1. amorphous SiO2 surface at a coverage of 4.1 F atoms per nm², surface Si atom (bonded to 4 O, and to N of the adsorbate; 3.1 Å below the adsorbate-free surface's top heavy atom) beside intact adsorbed BuNH2, coverage 0.69 × 10¹⁴ cm⁻²: r2SCAN+rVV10 (remark: one small patch, and a learned potential made the glass; the surface is metastable, as it has a lower form) smallest bonded Si–O distance 1.67 angstrom, length of the longest silicon–oxygen bond 1.71 angstrom, silicon–nitrogen bond distance to the adsorbate 1.91 angstrom